Calculated properties

When an O atom (bonded to 2 In and 2 Zn; 2.79 Å from the defect) at interstitial H (charge -1; as H on metal; nearest metals Zn at 1.7 Å, Zn at 1.7 Å, Zn at 2.1 Å, In at 3.4 Å and Zn at 3.5 Å) in In-Zn-O in the amorphous phase (In:Zn at. ratio 1:1) is calculated with HSE06 on r2SCAN geometries (remark: such values missed their lab check; a learned potential made the glass; usually not the lowest form at this charge; includes a lasting rearrangement of the glass), the oxygen-17 quadrupolar coupling C_Q is 3.51 MHz.

We ran HSE06 on r2SCAN geometries on an O atom (bonded to 2 In and 1 Zn at 1.99 to 2.09 Å) in amorphous InGaZnO_x (In/Ga/Zn molar ratio 5/1/6) (non-defective cell, melt-quench realization 6) (remark: such values missed their lab check; a learned potential made the glass) and found that its oxygen-17 quadrupolar coupling C_Q is 4.25 MHz.

When an O atom (bonded to 3 In and 1 Ga; 3.22 Å from the defect) at an O vacancy (charge 0; the missing O was bonded to 2 In and 2 Ga; nearest metals In at 1.8 Å, Ga at 1.8 Å, In at 2.1 Å, Ga at 2.3 Å and Ga at 3.7 Å) in In-Ga-O in the amorphous phase (In:Ga at. ratio 2:1) is calculated with DFT-r2SCAN (remark: such values missed their lab check; a learned potential made the glass), the oxygen-17 quadrupolar coupling C_Q is 2.20 MHz and the electric field gradient asymmetry parameter is 0.40.

When an O atom (bonded to 2 In and 2 Ga at 1.88 to 2.61 Å) in amorphous InGaZnO_x (In/Ga/Zn molar ratio 2/3/1) (non-defective cell, melt-quench realization 7) is calculated with DFT-r2SCAN (remark: such values missed their lab check; a learned potential made the glass), the oxygen-17 quadrupolar coupling C_Q is 4.58 MHz and the electric field gradient asymmetry parameter is 0.53.